Q: What does MACE-MPA-0 (machine-learned potential) give for Hf3Sn5C4S2O2 [Pm] (remark: doubtful: it relaxed to a cell whose proportions differ from the given one's by over 8%)?
A: The lowest optical phonon at the zone centre (negative if imaginary) is 29.23 cm⁻¹.

Q: What does PET-MAD-S 1.6 (machine-learned potential) give for LuCuCdAs2 [P3m1]?
A: The lowest optical phonon at the zone centre (negative if imaginary) is 61.14 cm⁻¹.